At the DFT-LDA level, the (010) surface of Ga2BP3 (Cm) (10.9 Å film) shows an EA of 5.12 eV.
According to GGA-PBEsol, the (10-10) surface of YAuSi (P-62m) (6.0 Å film) has a N(E) within ~0.2 eV of E_F of 0.612 states/eV per atom.
According to r²SCAN+SOC, the HP-LaPdSn(10-10) surface (19.7 Å film) has a work function of 2.69 eV.
At the r²SCAN0 level, silicon incorporated on the germanium sublattice in LiScPtGe (F-43m) (1 in 8) shows a computed largest spacing between adjacent energy levels near the Fermi level of 2.215 eV and a computed gap between the highest occupied and lowest unoccupied levels of 2.215 eV.
At the r2SCAN meta-GGA level, rhenium incorporated on the copper sublattice in T′-phase lanthanum cuprate (1 in 5) (remark: doubtful: the run may have ended in a false, metastable or unconverged electronic or spin state) shows an energy of substitution of -0.48 eV.
According to DD-r²SCANH, a neutral silver monovacancy (5-fold site) in Ag3MnP2O8 (P-1) (42-atom cell) has a computed largest spacing between adjacent energy levels near the Fermi level of 2.613 eV, a computed gap between the highest occupied and lowest unoccupied levels of 2.613 eV, a net μ_spin per cell of 11 Bohr magnetons and a largest local magnetic moment (spin contribution) of 3.532 Bohr magnetons.
According to r2SCAN meta-GGA, copper incorporated on the tin sublattice in tin(IV) sulfide (Fd-3m) (6.25% Cu) has an a-axis lattice constant of 10.39 Å, an average nearest-neighbor distance at the 6-coordinate dopant site of 2.411 Å and a relative change in volume per atom of -1.350 %.
At the GGA-PBEsol level, the CrB-type YGe(110) surface (11.8 Å film) shows a work function of 2.44 eV.
At the GGA-PBEsol level, a neutral iron monovacancy (next to 2 Fe, 6 Ga and 3 Mo) in MoFeGa (P-62m) (27-atom cell) shows an avg. 1NN radial relaxation around the defect (+ outward, − inward) of -0.037 Å and a maximum atomic displacement in the host lattice of 0.192 Å.
At the r2SCAN meta-GGA level, Mg3La3PdAu2 (P31m) shows an a-axis lattice constant of 7.899 Å and a c of 4.174 Å.
At the r²SCAN+rVV10 level, arsenic incorporated on the oxygen sublattice (next to 1 Fe) in K2NaFeO3 (Cmme) (1 in 12) shows an energy of substitution of 4.43 eV.
According to HSE06 hybrid DFT, Cu substituting for W (4-fold site) in La2W3O12 (C2/c) (1 in 6) has a computed largest spacing between adjacent energy levels near the Fermi level of 3.463 eV, a computed gap between the highest occupied and lowest unoccupied levels of 3.463 eV, a net μ_spin per cell of 1 Bohr magnetons and a largest local magnetic moment (spin contribution) of 0.721 Bohr magnetons.
At the PET-OMat-S (machine-learned potential) level, gallium incorporated on the zinc sublattice in PbSn2ZnS4 (P1) (1 in 4) shows an energy of substitution of 0.27 eV.
At the GFN1-xTB (tight binding) level, CSi7 (C2/m) shows a cell volume per atom of 21.3 Å³/atom.
At the TM level, the NbIr(100) surface (Pmma) (6.8 Å film) shows a N(E) within ~0.2 eV of E_F of 1.187 states/eV per atom.
According to PET-MAD-S 1.6 (machine-learned potential), Ca6Zn5Sn (Immm) has an enthalpy of formation of -0.34 eV per atom.